Crystal; Symmetry; Case; Theory; DOS near EF (about ±0.4 eV) [states/eV per atom]
Pt2Cu3Al4; P2/m; Co substituting for Cu (next to 5 Al, 2 Cu and 3 Pt), 1 in 12; DFT-r2SCAN; 0.339